tetragonal LiAgF2 [#123] / PBEsol / enthalpy of mixing ΔH_mix from the Fm-3m end members LiF and AgF: 183.9 meV/atom